Calculations on Zn3S2Se (space group C222) (-1.2% uniaxial strain along [010]) with PW91 yield a computed E_g^dir of 1.070 eV.
Calculations on rutile (O2Ti) (uniaxially strained by -2.4% along [001]) with PET-OMat-S (machine-learned potential) yield an E_strain of 7.296 meV/atom and a uniaxial stress (tension positive) of -9.303 GPa.
With DFT (PBE), we obtain for monoclinic HfMo3N4 (space group C2/m, monoclinic) (uniaxially strained by +3.6% along [100]) a cell volume per atom of 10.7 Å^3/atom.
Calculations on orthorhombic MgW (space group Cmmm, orthorhombic) (-2% (010) biaxial strain) with PET-OMat-S (machine-learned potential) (remark: without LO-TO splitting) yield a highest optical phonon frequency at Γ of 319 cm-1.
Calculations on tetragonal Al2LuO6Y (space group P4/mmm, tetragonal) (cell parameters taken from LaYAl2O6) with DFT (PBEsol) yield an average nearest-neighbor distance ⟨d_NN⟩ of 2.014 Å and an average Lu-site bond length (12 nearest neighbors) of 2.629 Å.
With DFT (PBE), we obtain for willemite-II N4Si3 (remark: doubtful: it includes the strain energy of another functional's geometry) a ΔE_f of -0.99 eV/atom. When N4Si3 (phase not stated) is measured, the formation enthalpy is -787.8 kJ/mol, or -1.166 eV/atom (298.15 K).
With PET-MAD-S 1.6 (machine-learned potential), we obtain for monoclinic ordered Cd0.625Zn0.375Te (space group Cm, monoclinic) a ΔE_f of -0.58 eV/atom.
Calculations on B3NP2 (space group P3m1) with DFT (PBEsol) yield a K_0 of 198 GPa.